Simulation summary

YMnC2 (yttrium manganese carbide) in Cmcm was studied in r2SCAN, where its volume equals 12.1 Å³ per atom. ordered Hg0.5Zn0.5TiO3 in R3 was studied in r2SCAN, where its volume equals 11.0 Å³ per atom.